Calculated properties

r2SCAN gives tetragonal K2EuP4O12 (I-4, no. 82) a Eu magnetic moment of 6.77 μB.

r2SCAN gives tetragonal Ni3Rh4Si (I4/mmm, no. 139) a Rh magnetic moment of 0.24 μB.

r2SCAN predicts that orthorhombic TaV6Ru5 (Immm, no. 71) has a Ta magnetic moment of -0.13 μB.

r2SCAN predicts that Zr2MnRu5B2 (P4/mbm) has a Mn magnetic moment of 3.29 μB.